Simulation summary

| Formula | Space group | Functional | Result |
|---|---|---|---|
| triclinic C16H15NO8 | P-1 | r²SCAN+rVV10 | C 2p PDOS per atom integrated over occupied states 2.5; band center ε_2p − E_VBM of occupied C states -5.25 eV; H 1s PDOS per atom integrated over occupied states 0.6; band center ε_1s − E_VBM of occupied H states -6.19 eV; O 2p PDOS per atom integrated over occupied states 4.6; band center ε_2p − E_VBM of occupied O states -4.37 eV |
| rhombohedral Th4P3S | R-3m | DFT-r2SCAN | Th 6d PDOS per atom integrated over occupied states 2.7; band center ε_6d − E_F of occupied Th states -3.29 eV; Th 5f PDOS per atom integrated over occupied states 0.6; band center ε_5f − E_F of occupied Th states -1.98 eV; P 3p PDOS per atom integrated over occupied states 3.6; band center ε_3p − E_F of occupied P states -3.25 eV |
| MnTi3Sn2(PO4)6 | R3 | r²SCAN+U | Mn 3d PDOS per atom integrated over occupied states 5.2; band center ε_3d − E_VBM of occupied Mn states -1.76 eV; Ti 3d PDOS per atom integrated over occupied states 1.9; band center ε_3d − E_VBM of occupied Ti states -5.25 eV; Sn 5s PDOS per atom integrated over occupied states 1.8; band center ε_5s − E_VBM of occupied Sn states -3.95 eV |
| CePd2Sn3 | Pbcm | DFT-r2SCAN | Ce 5d PDOS per atom integrated over occupied states 2.1; band center ε_5d − E_F of occupied Ce states -2.34 eV; Ce 4f PDOS per atom integrated over occupied states 1.2; band center ε_4f − E_F of occupied Ce states -0.44 eV; Pd 4d PDOS per atom integrated over occupied states 9.3; band center ε_4d − E_F of occupied Pd states -3.56 eV |
| orthorhombic BaGa4O7 | Pmn21 | DFT-r2SCAN | O 2p PDOS per atom integrated over occupied states 5.0; band center ε_2p − E_VBM of occupied O states -1.86 eV |
| ScMn4Ge6 | I-42m | DFT-r2SCAN | Ge 4p PDOS per atom integrated over occupied states 2.8; band center ε_4p − E_F of occupied Ge states -3.43 eV |
| C21H14N2O3 | P-1 | r²SCAN+rVV10 | N 2p PDOS per atom integrated over occupied states 3.2; band center ε_2p − E_VBM of occupied N states -4.53 eV |
| cubic FeNi7 | Fm-3m | DFT-r2SCAN | Fe 3d PDOS per atom integrated over occupied states 6.6; band center ε_3d − E_F of occupied Fe states -3.67 eV; Ni 3d PDOS per atom integrated over occupied states 8.8; band center ε_3d − E_F of occupied Ni states -2.40 eV |
| tetragonal Sr2Ag4Sb3As | P-4m2 | r²SCAN+rVV10 | As 4s PDOS per atom integrated over occupied states 1.9; band center ε_4s − E_F of occupied As states -10.73 eV; As 4p PDOS per atom integrated over occupied states 3.9; band center ε_4p − E_F of occupied As states -3.07 eV |
| tetragonal YMg2Pt3 | P4/mmm | DFT-r2SCAN | Y 4d PDOS per atom integrated over occupied states 2.2; band center ε_4d − E_F of occupied Y states -3.24 eV; Pt 5d PDOS per atom integrated over occupied states 9.3; band center ε_5d − E_F of occupied Pt states -3.40 eV |
| orthorhombic Ce3NiPt2Pb2Sn | Amm2 | DFT-r2SCAN | Sn 5s PDOS per atom integrated over occupied states 1.4; band center ε_5s − E_F of occupied Sn states -7.67 eV; Sn 5p PDOS per atom integrated over occupied states 2.7; band center ε_5p − E_F of occupied Sn states -2.95 eV |
| orthorhombic V12ZnSn3 | Pmmm | DFT-r2SCAN | Sn 5p PDOS per atom integrated over occupied states 3.3; band center ε_5p − E_F of occupied Sn states -3.46 eV |
| monoclinic C2H3CuN4S | P21/c | r²SCAN+rVV10 | H 1s PDOS per atom integrated over occupied states 0.6; band center ε_1s − E_VBM of occupied H states -6.30 eV; S 3p PDOS per atom integrated over occupied states 3.8; band center ε_3p − E_VBM of occupied S states -4.75 eV |
| orthorhombic Cs5Au2Br | Cmcm | DFT-r2SCAN | Cs 5p PDOS per atom integrated over occupied states 6.0; band center ε_5p − E_F of occupied Cs states -10.88 eV; Au 5d PDOS per atom integrated over occupied states 10; band center ε_5d − E_F of occupied Au states -4.20 eV; Br 4p PDOS per atom integrated over occupied states 5.8; band center ε_4p − E_F of occupied Br states -4.74 eV |
| tetragonal La2MoO5 | I4/m | r²SCAN+U | O 2p PDOS per atom integrated over occupied states 4.8; band center ε_2p − E_VBM of occupied O states -3.14 eV |
| tetragonal Ca2AuZn4Ge3 | P-4m2 | DFT-r2SCAN | Au 5d PDOS per atom integrated over occupied states 9.7; band center ε_5d − E_F of occupied Au states -4.95 eV; Zn 3d PDOS per atom integrated over occupied states 10; band center ε_3d − E_F of occupied Zn states -7.78 eV; Ge 4s PDOS per atom integrated over occupied states 1.7; band center ε_4s − E_F of occupied Ge states -8.85 eV |
| orthorhombic YPd5Sn2 | Immm | DFT-r2SCAN | Y 4d PDOS per atom integrated over occupied states 1.9; band center ε_4d − E_F of occupied Y states -3.06 eV; Pd 4d PDOS per atom integrated over occupied states 9.3; band center ε_4d − E_F of occupied Pd states -3.25 eV; Sn 5s PDOS per atom integrated over occupied states 1.4; band center ε_5s − E_F of occupied Sn states -7.69 eV |
| orthorhombic Pd2GaBi | Pmmn | DFT-r2SCAN | Pd 4d PDOS per atom integrated over occupied states 9.3; band center ε_4d − E_F of occupied Pd states -3.39 eV; Ga 4s PDOS per atom integrated over occupied states 1.3; band center ε_4s − E_F of occupied Ga states -6.77 eV; Ga 4p PDOS per atom integrated over occupied states 1.9; band center ε_4p − E_F of occupied Ga states -3.49 eV |
| pyrochlore Tb2Ti2O7 | - | DFT-r2SCAN | Tb 5d PDOS per atom integrated over occupied states 1.2; band center ε_5d − E_VBM of occupied Tb states -2.94 eV; Ti 3d PDOS per atom integrated over occupied states 1.9; band center ε_3d − E_VBM of occupied Ti states -3.14 eV; O 2p PDOS per atom integrated over occupied states 4.9; band center ε_2p − E_VBM of occupied O states -2.21 eV |
| CsRb2PuF6 | P21/c | r²SCAN+U | Cs 5p PDOS per atom integrated over occupied states 5.9; band center ε_5p − E_VBM of occupied Cs states -8.92 eV; Rb 4p PDOS per atom integrated over occupied states 6.0; band center ε_4p − E_VBM of occupied Rb states -11.36 eV; Pu 6d PDOS per atom integrated over occupied states 1.0; band center ε_6d − E_VBM of occupied Pu states -5.55 eV |
| rhombohedral Pb2SbAt | R-3m | r²SCAN+rVV10 | Pb 6s PDOS per atom integrated over occupied states 1.9; band center ε_6s − E_F of occupied Pb states -8.62 eV; Pb 6p PDOS per atom integrated over occupied states 1.9; band center ε_6p − E_F of occupied Pb states -3.63 eV; Sb 5s PDOS per atom integrated over occupied states 1.6; band center ε_5s − E_F of occupied Sb states -9.42 eV |
| rhombohedral Ra3V2Se8 | R-3m | r²SCAN+rVV10 | V 3d PDOS per atom integrated over occupied states 3.8; band center ε_3d − E_VBM of occupied V states -2.34 eV; Se 4p PDOS per atom integrated over occupied states 4.8; band center ε_4p − E_VBM of occupied Se states -2.04 eV |
| monoclinic FeAu5 | C2/m | DFT-r2SCAN | Fe 3d PDOS per atom integrated over occupied states 6.5; band center ε_3d − E_F of occupied Fe states -3.23 eV; Au 5d PDOS per atom integrated over occupied states 9.7; band center ε_5d − E_F of occupied Au states -4.50 eV |
| tetragonal VFe2Pt | P4/mmm | DFT-r2SCAN | V 3d PDOS per atom integrated over occupied states 3.9; band center ε_3d − E_F of occupied V states -2.27 eV; Fe 3d PDOS per atom integrated over occupied states 6.7; band center ε_3d − E_F of occupied Fe states -2.83 eV; Pt 5d PDOS per atom integrated over occupied states 9.0; band center ε_5d − E_F of occupied Pt states -4.34 eV |